Calculated properties

r²SCAN ΔSCF on r²SCAN+rVV10 geometries gives a C atom (in CH3Al; bonded to 3 H and Al) of reacted AlHMe2 (split into CH4Al (on Si) and CH3 (on Si)) on bare Si(100) p(2×2) surface with tilted dimers (at a coverage of 0.85/nm²) (remark: its lab check passed, but had no case like this; other products may be lower) a core-level C 1s binding energy (from the vacuum level of the adsorbate-free surface, calibrated to one measured line) of 288.75 eV. HSE06 (partly with r²SCAN force constants) + T-matrix and Boltzmann transport gives Ga incorporated on the Be sublattice in wurtzite BeO (defects of charge +1 at 1 × 10²⁰ cm⁻³, no scattering by free electrons or holes) (remark: the same calculation in r2SCAN missed its lab check on dopants that give free carriers; the defect's scattering is probably a little low) a mean phonon-defect scattering rate from the force-constant change alone (3 THz) of 0.22 ns⁻¹, a mean phonon-defect scattering rate from the force-constant change alone (4 THz) of 0.79 ns⁻¹, a mean phonon-defect scattering rate from the force-constant change alone (6 THz) of 5.5 ns⁻¹, a mean phonon-defect scattering rate from the force-constant change alone (8 THz) of 30 ns⁻¹, a mean phonon-defect scattering rate from the force-constant change alone (12 THz) of 53 ns⁻¹ and a mean phonon-defect scattering rate from the force-constant change alone (16 THz) of 32 ns⁻¹. LAK on r²SCAN geometries gives an O atom (bonded to 1 In, 1 Ga and 1 Zn; 3.82 Å from the defect) at an O vacancy (charge +2; the missing O was bonded to 3 In and 1 Ga; nearest metals Ga at 2.2 Å, In at 2.3 Å, In at 2.4 Å, In at 2.5 Å and Zn at 3.2 Å) in amorphous In-Ga-Zn oxide (In:Ga:Zn = 3:1:2) (remark: such values missed their lab check; a learned potential made the glass) a quadrupole coupling C_Q of ¹⁷O of 3.70 MHz. r²SCAN+rVV10//rev-vdW-DF2 gives the reaction of Ir(acac)2* with O* to form Ir(CH3C(O)CC(CH3)O)(acac)* and OH* on the Ir(111) surface (acac: acetylacetonate) (remark: the same calculation in rev-vdW-DF2 missed its lab check; the barrier may be too low, as DFT didn't follow the whole path) an activation barrier from the separately adsorbed reactants of 1.50 eV.